First-principles data

At the AM05 level, A15 GaMo3 shows an a of 4.906 Å. In the lab, GaMo3 (Pm-3n) shows a = 4.943 Å (β-W type).